Computed values

Calculations on Co2GeS4 in Fd-3m with r2SCAN meta-GGA yield a net spin moment of 0.3 μB/atom. With r2SCAN meta-GGA, we obtain for CaNi4AsP2 in P4/mmm a principal EFG component Vzz at the P site of 6.22 ×10²¹ V/m² and a (Vxx − Vyy)/Vzz at the P site of 0.00. With r2SCAN+U+rVV10, we obtain for vanadyl molybdate in P1 a μ_0M_s of 0.13 T. Calculations on CaLuNi2Al4 in Amm2 with r2SCAN meta-GGA yield an electronic density of states at the Fermi level N(EF) of 0.46 per eV per atom.